Q: What does DFT (r2SCAN) give for the neutral point defect N$_{i}$ in Pd$_{2}$AgB in R3m, rhombohedral (periodic cell with 28 atoms)?
A: The DOS near E$_{F}$ (about ±0.4 eV) is 0.238 states/eV per atom.

Task: estimate the optB86b-vdW result for RhNi$_{3}$Se$_{8}$ in P$\bar{3}$m1, trigonal.
Answer: DOS near E$_{F}$ (about ±0.4 eV) 0.440 states/eV per atom